DFT (PBEsol) run on monoclinic ordered CaMg5Al0.5InGa0.5 (space group C2, No. 5) (remark: doubtful) finished: electronic density of states near the Fermi level (within about 0.4 eV) = 0.353 states/eV per atom
r2SCAN meta-GGA run on orthorhombic Zr2V2Cu3AgGa8 (space group Fmm2, No. 42) (remark: doubtful: the cells may be in different spin or electronic states, so their differences needn't come from the stated change) finished: electronic density of states near the Fermi level (within about 0.4 eV) = 0.544 states/eV per atom, excess enthalpy over a mechanical mixture of P4mm ZrVCu2Ga4 and P4mm ZrVAg2Ga4 = 24.52 meV per atom